Computed values

| compound | symmetry | case | theory | remark | result |
|---|---|---|---|---|---|
| LuOBr | - | Te substituting for Br in a sheet, 12.5% Te | LAK | doubtful | net spin moment of the cell 1 μB; largest spin moment on one atom 0.445 μB |
| ScBi2SbSe6 | - | phosphorus substituting for selenium (site 2 of 6) in a sheet, 1 in every 24 substituted | HISS | doubtful | net spin moment of the cell 1 μB |
| AgH3NBr | P2_1/m | lead substituting for silver, 1 in every 8 substituted | revTPSS | - | net spin moment of the cell 1 μB; largest spin moment on one atom 0.257 μB |
| Pb3CdS2Se2 | R3m | arsenic substituting for sulfur (next to 3 Cd and 3 Pb), 1 in every 8 substituted | AM05 | doubtful: the moment doesn't fit the electron count, so bands are partly filled on this k-mesh | net spin moment of the cell 0.816 μB; largest spin moment on one atom 0.119 μB |
| HgAl2S4 | I-4 | zinc substituting for aluminum (site 2 of 2), 1 in every 16 substituted | DFT (PBEsol) | - | net spin moment of the cell 0.971 μB; largest spin moment on one atom 0.082 μB |
| MnRh2S4 | I41/amd | Cu substituting for Mn, 1 in 4 | DFT (PBEsol) | - | net spin moment of the cell 4 μB; largest spin moment on one atom 3.537 μB |
| BSF | Amm2 | neutral Li interstitial, 24-atom cell | DFT (PBEsol) | doubtful | net spin moment of the cell 0.000 μB; largest spin moment on one atom 0.000 μB |
| Sc3MnAl3Si2 | P31m | Sb substituting for Si, 1 in 6 | DFT (r2SCAN) | not the ground state; doubtful | net spin moment of the cell 5.279 μB |